Q: What does r²SCAN+D3(BJ) give for S₅Se₃TaW₃ [Pm, #6]?
A: The density of states within about 0.4 eV of the Fermi level is 0.210 states/eV per atom.

Q: What does PBEsol give for Ni on the Co site (next to 4 Al, 4 Co and 4 W) in Al₃Co₃TiW [P-4m2, #115] (1 in every 12 substituted) (remark: doubtful: the cells may be in different spin or electronic states, so their differences needn't come from the stated change)?
A: The density of states within about 0.4 eV of the Fermi level is 0.931 states/eV per atom, the spin polarisation near the Fermi level is 0.42 %, the net spin moment of the cell is 1.667 μB and the largest spin moment on one atom is 0.934 μB.

Q: What does HSE06 give for Sc on the La site (3-fold site) in B₂CLa [R-3m, #166] (1 in every 6 substituted)?
A: The density of states within about 0.4 eV of the Fermi level is 0.210 states/eV per atom.

Q: What does HISS give for a neutral Rh vacancy in CaCu₄Rh [F-43m, #216] (supercell of 24 atoms)?
A: The density of states within about 0.4 eV of the Fermi level is 0.288 states/eV per atom.

Task: estimate the PBEsol result for substitutional Fe in alpha-Ti (1 in every 36 substituted).
Answer: density of states within about 0.4 eV of the Fermi level 1.329 states/eV per atom, spin polarisation near the Fermi level -0.78 %, net spin moment of the cell 3.317 μB and largest spin moment on one atom 2.296 μB

Q: What does r2SCAN give for MgNi2In4 [R-3m]?
A: The density of states within about 0.4 eV of the Fermi level is 0.464 states/eV per atom.

Task: estimate the r2SCAN result for a neutral Y vacancy (next to 3 Sb and 3 Te) in Sb₃SnTe₄Y₈ [R-3m, #166] (supercell of 32 atoms).
Answer: density of states within about 0.4 eV of the Fermi level 0.239 states/eV per atom

Q: What does HSE06 give for a neutral Ge vacancy (site 1 of 3) in SnGe3C2 [P3m1] (24-atom cell)?
A: The density of states within about 0.4 eV of the Fermi level is 0.182 states/eV per atom.

Q: What does LDA give for orthorhombic Cu₂GeSe₃?
A: The density of states within about 0.4 eV of the Fermi level is 0.219 states/eV per atom.

Task: estimate the PBEsol result for N substituting for B (3-fold site) in MgCrFe2B4 [Pmmm] (1 in 16).
Answer: density of states within about 0.4 eV of the Fermi level 0.567 states/eV per atom, spin polarisation near the Fermi level -7.07 %, net spin moment of the cell 8.823 μB and largest spin moment on one atom 1.289 μB

Task: estimate the PBEsol result for neutral interstitial Sn in Nb₂Sn₃Zr₃ [P6₃/mcm, #193] (supercell of 32 atoms).
Answer: density of states within about 0.4 eV of the Fermi level 0.578 states/eV per atom

Task: estimate the PBEsol result for a neutral Ag interstitial in RbAgInCl6 [C2] (27-atom cell) (remark: doubtful: the average over energy may be far from the value at the Fermi level itself, and can even change the other way).
Answer: density of states within about 0.4 eV of the Fermi level 0.412 states/eV per atom